hybrid DFT (HSE06) run on K2Hg2Te2Se (C2/m) finished: theoretical lowest direct bandgap = 1.40 eV, theoretical E_g (with SOC) = 0.95 eV, theoretical lowest direct energy gap with spin–orbit effects = 1.18 eV